HSE06 predicts that O_i defect in amorphous Ga-Zn oxide, cation ratio Ga:Zn = 5:1 (where the defect of charge 0 is a peroxide species, each O coordinated to Ga and Zn, the first at 1.98 and 2.02 Å, the second at 1.89 and 2.06 Å, respectively) (remark: a learned potential made the glass; not checked against measurements, and a related check on crystals missed; a single hole may be bound too weakly; one site in one model; includes a lasting rearrangement of the glass) has a transition level ε(0/-1) measured down from the CBM of 1.15 eV and a transition level ε(0/-1) measured from the VBM of 2.25 eV. rev-vdW-DF2 predicts that an ordered monolayer of the alcohol C18H38O (R-OH → RO* + ½ H2, R = octadecyl) on clean Al(111) (1-molecule cell, 4.84 molecules/nm²) (remark: this kind of calculation missed its lab check; such changes were mostly too negative; a thicker slab binds a little more weakly) has a coating-induced work function change of -1.68 eV. TASK gives a Ga vacancy near the Al<sub>2</sub>O<sub>3</sub>/In<sub>0.5</sub>Ga<sub>0.5</sub>As(001) (As-terminated) interface (d = 5.4 Å from interface 1 on the In<sub>0.5</sub>Ga<sub>0.5</sub>As side, upper In<sub>0.5</sub>Ga<sub>0.5</sub>As (001) face with As termination contacting Al<sub>2</sub>O<sub>3</sub>, 4×As coordination) (remark: one site in one model; the defect moves or rebonds away from this site; not converged with the cell's size; the same calculation in HSE06 missed its lab check) an effective electron correlation energy, U_eff, of the defect in charge state +1 of 1.31 eV, an effective electron correlation energy, U_eff, of the defect in charge state 0 of -0.57 eV and an effective electron correlation energy, U_eff, of the defect in charge state -1 of 0.05 eV. GGA-PBEsol predicts that the band of the antisymmetric Si-C stretch of CH3 bonded to Si (mixed with the rock of CH3 bonded to Si; skeletal bend at Si bonded to two C, N and O; one mode per cell) at the reacting site after the step SiMe2(NMe2)2 → SiMe2(NMe2)* + NMe2* on bare monoclinic HfO<sub>2</sub> (-111) slab (1.3 nm² supercell) (remark: such values missed their lab check in r2SCAN+rVV10; the product may have lower forms) has a harmonic wavenumber of 783 1/cm. GGA-PBEsol gives the band of the Mo-O stretch of O bonded to Mo and Si (mixed with the Si-O stretch of O bonded to Mo and Si; bend of OH bonded to Si; one mode per cell) at the reacting site after the step O-H* + MoO2Cl2 → O-MoO2Cl* + HCl on (111) face of silicon with one OH grafted onto each outermost silicon atom (1.2 nm² supercell) (remark: an idealized termination; the product may have lower forms) a harmonic wavenumber of 877 1/cm. HSE06 gives Fe<sub>i</sub> in germanium (at the measured lattice, charge +1, spin 3/2, about C3v symmetry, nucleus: Ge with 4 Ge at 2.43 to 2.49 Å and 1 Fe at 2.57 Å, 2.57 Å from the atom with the most spin) a spin-up minus spin-down electron count in the atom's Voronoi cell of -0.004 electrons, a s-projected spin magnetization within the atom's PAW sphere of -0.001 electrons, a p-orbital spin population in the atom's PAW sphere of -0.005 electrons and an atomic d spin population ρ<sub>d</sub> (PAW sphere) of 0.003 electrons. ωB97M-V//ωB97X-D3(BJ) gives the gas-phase formation of Ru(HCOO)F4 and HF from RuF5 and HCOOH by protonolysis (remark: this method missed its lab check on activation energies) a ΔH‡ for the quartet channel at T = 298 K referenced to the isolated reactants of -57.9 kJ mol⁻¹. B3LYP-D4/C-PCM predicts that the third transition state in the aqueous cleavage of the Si-O bond of SiF-O at a corner of the prism Si6O9, on the edge between its two triangles, whose other corners bear H (a cluster model of SiO2) by H3PO4 (3 further explicit waters, etchant at 1 mol/L, associative path; at this point: H transfer) has an interatomic distance r(Si-O) for the bond to the departing group of 1.882 Å and an absolute value of the imaginary frequency of 352 1/cm. DD-PBE0 predicts that F interstitial in low-density amorphous InGaZnO<sub>4</sub> (5.24 g/cm³) (site where it relaxes to a fluoride ion in charge state -1, F coordinated to two Zn atoms at 1.96 and 2.01 Å, E<sub>F</sub> at the CBM, relative to ½F<sub>2</sub>) (remark: a learned potential made the glass; not checked against measurements; one site in one model) has a formation energy of the defect in the -1 charge state of -4.09 eV. HSE06 ΔSCF predicts that a Si atom (bonded to 4 O at 1.58 to 1.80 Å; 3.1 Å from the defect's centre; 3.8 Å into the amorphous SiO2 from the interface) at an O vacancy (charge +2; 2.0 Å into the amorphous SiO2 from the interface) in a stack of monoclinic HfO<sub>2</sub>(001) film on an amorphous SiO<sub>2</sub> substrate (remark: atoms' shifts narrowly missed their lab check; one small model of the interface; atoms move off their sites; the frozen core made Si's shifts 12% too large in test molecules) has a Si 2p chemical shift from the average binding energy in the bulk-like region of the amorphous SiO<sub>2</sub> in the absence of the defect of 1.56 eV. r2SCAN+rVV10 gives the band of the O-H stretch of weakly hydrogen-bonded OH bonded to B (one mode per cell) at the reacting site before the step B-O-H* + Hf(NMe2)4 → B-O-Hf(NMe2)3* + HNMe2 (earlier: BCl3 binds at O-H and loses Cl as HCl, then H2O replaces the grafted group's Cl with OH, releasing HCl (twice)) on α-cristobalite SiO2(101) with 4.9 single silanols per nm² (1.6 nm² cell) (remark: such values missed their lab check in r2SCAN+rVV10; rough for a hydrogen-bonded group) an anharmonic wavenumber ν̃_anh (Morse approximation) of 3540 1/cm. ωB97X-D3(BJ) gives the transition structure for formation of IrHCl2 and SiHCl3 via gas-phase ligand exchange of IrCl3 with SiH2Cl2 (triplet path, step 2 of 2) a Si–Cl distance (bond formed in the reaction) of 2.69 Å and a Si-Cl MBO (bond formed on reaction) of 0.38. rev-vdW-DF2 predicts that C_ad on the (0001) face of Ti (most favorable site, 1.9 C atoms nm⁻²) (remark: magnetic, but relaxed without spin) has a ν<sub>min</sub>(C) (lowest of 3 modes, fixed host) of 343 1/cm, a middle of the three vibrational frequencies of C (host atoms fixed) of 484 1/cm and a largest of the three carbon vibration frequencies in the rigid-lattice approximation of 624 1/cm. rev-vdW-DF2 predicts that the reaction Cu(dmap)2* → Cu(CH3N(CH3)CH2CH(CH2)O)(dmap)* + H* on Al-terminated θ-CuAl2(001) precovered with 21.9 Cu per nm² (1.83 nm² cell, dmap: 1-dimethylamino-2-propoxide) (remark: the layer has a lower arrangement that the search missed; the surface itself rearranges; the layer is metastable) has a magnitude of the imaginary vibrational wavenumber at the saddle point, slab kept rigid of 975 1/cm and a net Bader charge of the adsorbate at the transition state of -0.90 e. r2SCAN+rVV10 predicts that the clean Ru(10-10) surface after uptake of 6.5 N atoms/nm² (surface unit cell of 0.92 nm²) (remark: r2SCAN+rVV10's magnetism here may be an artefact) has a number of broken back bonds per cell of 0. GGA-PBEsol gives amorphous Ti45W30N25 (melt-quenched) (remark: its elements have begun to separate, so it may depend on the cell's size; a learned potential made the glass) a characteristic distance from N to its nearest N neighbour of 2.74 Å, a typical interatomic distance from nitrogen to the closest tungsten of 2.14 Å, a typical interatomic distance from nitrogen to the closest titanium of 2.00 Å, a characteristic distance from W to its nearest W neighbour of 2.58 Å, a typical interatomic distance from tungsten to the closest titanium of 2.70 Å and a characteristic distance from Ti to its nearest Ti neighbour of 2.75 Å.